Simulation summary

Ni(EtCp)2 adsorbed on Al/Ni-terminated NiAl(110) precovered with 1.8 CH3CH(CH2)CH3 per nm², surface cell area 1.64 nm² / rev-vdW-DF2 / d_min(C–Ni), adsorbate C to surface Ni: 2.13 Å / maximum C-C bond length within the adsorbate: 1.53 Å / max. Ni-C bond length (adsorbate): 2.18 Å
CO/Ni(100), clean surface, molecular adsorption, coverage 1.04 nm⁻² / RPBE / d_min(C_ads-Ni_surf): 2.06 Å